Calculated properties

With transition-state theory on optB88-vdW//r2SCAN+rVV10 (no better than guessing on published processes), we obtain for the initial uptake of (2,4-dimethylpentadienyl)(ethylcyclopentadienyl)ruthenium after the inhibitor butylphosphonic acid (100 Pa; a layer with a one-molecule gap in each cell wherever it stays) on bare ruthenium(0001) versus amorphous SiO₂, OH coverage 4.1 nm⁻² (at 10 Pa precursor) (remark: r2SCAN+rVV10 missed its lab check on sticking probabilities; first steps on ideal surfaces, not a film's selectivity; one patch of a glass that a learned potential made; the slab has a lower form; this approach missed its lab check on selectivity; uptake on Ru(0001) is rough; uptake on SiO2 is rough) a log10[uptake rate on Ru(0001) / uptake rate on SiO₂] at 150 °C of -31.5 and a log10[uptake rate on Ru(0001) / uptake rate on SiO₂] at 250 °C of -24.5.